Computed values

When HfO2:Y (Pca2₁, 6.25% cation-site substitution, 1.56% of O sites vacant for charge balance) ((111) film, εxx = εyy = -3%, single SQS cell (Hf30Y2O63)) is calculated with r²SCAN+rVV10 (remark: not checked against measurements), the calculated energy gap (counting any defect levels) is 3.74 eV.
When gaseous HfCp(NH2) (name: amido(cyclopentadienyl)hafnium) is calculated with ωB97X-D3(BJ), the Hirshfeld atomic charge of Hf is 0.33 e, the Hirshfeld fragment charge of Cp is -0.11 e and the sum of Hirshfeld atomic charges in the amido ligand is -0.22 e.
When a surface Al atom (bonded to 6 Ni and 4 Al, and to F of the adsorbate; 0.1 Å above the adsorbate-free surface's top heavy atom) beside intact adsorbed TiF4 on bare (110) face of NiAl (adsorbate coverage of 1.08 per nm²) is calculated with r²SCAN ΔSCF on r²SCAN+rVV10 geometries (remark: its lab check passed, but had no case like this), the Al 2p3/2 chemical shift referenced to the substrate's own Al 2p3/2 line is 0.57 eV, the initial-state contribution to the substrate-referenced aluminum 2p3/2 binding-energy shift is 0.63 eV and the Al 2p3/2 final-state shift vs. the substrate line is -0.06 eV.
When the etch step (*Si)GeH2F + HCl(g) → *SiH + GeH2ClF(g) (HCl breaking the last Ge-Si back bond) on Si(111), with one H on each top Si atom (1.15 nm² cell) is calculated with RPBE//r²SCAN+rVV10 (remark: not checked against measurements), the energy change on adsorption of the intact reactant (negative if bound) is -0.06 eV, the reaction energy from separated reactants to separated products is -0.48 eV, the relative energy of the adsorbed product state (separated reactants = 0) is -0.37 eV and the energy required to desorb the volatile reaction product is -0.11 eV.